Calculated properties

- TlPd3K2 [R-3m]: DFT-r2SCAN average volume of potassium atoms by Bader partitioning 18.2 Å3, average volume of palladium atoms by Bader partitioning 23.8 Å3, average volume of thallium atoms by Bader partitioning 24.5 Å3
- ReMg2Li3O6 [C2/m]: DFT-r2SCAN average volume of lithium atoms by Bader partitioning 3.0 Å3, average volume of magnesium atoms by Bader partitioning 4.4 Å3, average volume of rhenium atoms by Bader partitioning 10.2 Å3, average volume of oxygen atoms by Bader partitioning 13.8 Å3
- SnPtY [Pnma]: DFT-r2SCAN average volume of yttrium atoms by Bader partitioning 15.6 Å3, average volume of platinum atoms by Bader partitioning 27.9 Å3, average volume of tin atoms by Bader partitioning 22.0 Å3
- NbSb2 [I4/mcm]: DFT-r2SCAN average volume of niobium atoms by Bader partitioning 16.0 Å3, average volume of antimony atoms by Bader partitioning 25.3 Å3
- Pt2BaGe2 [I4/mmm]: DFT-r2SCAN average volume of barium atoms by Bader partitioning 24.3 Å3, average volume of platinum atoms by Bader partitioning 25.0 Å3, average volume of germanium atoms by Bader partitioning 16.7 Å3
- Ga2Ba5Ge [I4/mcm]: DFT-r2SCAN average volume of barium atoms by Bader partitioning 35.4 Å3, average volume of gallium atoms by Bader partitioning 40.3 Å3, average volume of germanium atoms by Bader partitioning 54.6 Å3
- Li4RhIn [P21/m]: DFT-r2SCAN average volume of lithium atoms by Bader partitioning 3.7 Å3, average volume of rhodium atoms by Bader partitioning 39.0 Å3, average volume of indium atoms by Bader partitioning 38.8 Å3
- Zn2MgBa6 [Immm]: DFT-r2SCAN average volume of barium atoms by Bader partitioning 42.5 Å3, average volume of magnesium atoms by Bader partitioning 65.1 Å3, average volume of zinc atoms by Bader partitioning 43.9 Å3
- PbS [Pnma]: r²SCAN+rVV10 average volume of lead atoms by Bader partitioning 24.8 Å3, average volume of sulfur atoms by Bader partitioning 27.6 Å3
- Sr6CaZr(BO3)6 [R-3]: DFT-r2SCAN average volume of strontium atoms by Bader partitioning 16.7 Å3, average volume of calcium atoms by Bader partitioning 11.8 Å3, average volume of zirconium atoms by Bader partitioning 9.8 Å3, average volume of boron atoms by Bader partitioning 1.6 Å3, average volume of oxygen atoms by Bader partitioning 15.4 Å3
- CrNaP2Se6 [C2]: r²SCAN+rVV10 average volume of sodium atoms by Bader partitioning 8.8 Å3, average volume of chromium atoms by Bader partitioning 11.3 Å3, average volume of phosphorus atoms by Bader partitioning 15.0 Å3, average volume of selenium atoms by Bader partitioning 31.6 Å3
- Zr3Fe [C2/m]: DFT-r2SCAN average volume of zirconium atoms by Bader partitioning 19.7 Å3, average volume of iron atoms by Bader partitioning 21.7 Å3
- Ca2Al3Si4 [Cmc21]: DFT-r2SCAN average volume of calcium atoms by Bader partitioning 13.6 Å3, average volume of aluminum atoms by Bader partitioning 14.0 Å3, average volume of silicon atoms by Bader partitioning 24.6 Å3
- Ir3RhY4 [P4/mmm]: DFT-r2SCAN average volume of yttrium atoms by Bader partitioning 13.8 Å3, average volume of rhodium atoms by Bader partitioning 23.9 Å3, average volume of iridium atoms by Bader partitioning 26.8 Å3
- ScAuSrSe3 [Pnma]: DFT-r2SCAN average volume of strontium atoms by Bader partitioning 19.0 Å3, average volume of gold atoms by Bader partitioning 21.9 Å3, average volume of scandium atoms by Bader partitioning 10.9 Å3, average volume of selenium atoms by Bader partitioning 31.0 Å3
- TiP2S6 [P4_2/m]: DFT-r2SCAN average volume of titanium atoms by Bader partitioning 9.6 Å3, average volume of phosphorus atoms by Bader partitioning 10.8 Å3, average volume of sulfur atoms by Bader partitioning 28.7 Å3